1. Ag2BaO2 (I4_1/amd, tetragonal), element: Ba: PET-OMAD, harmonic, on a structure that the potential relaxed and DFT didn't MLIP-predicted per-axis RMS thermal displacement of Ba atoms at 298 K 0.106 angstrom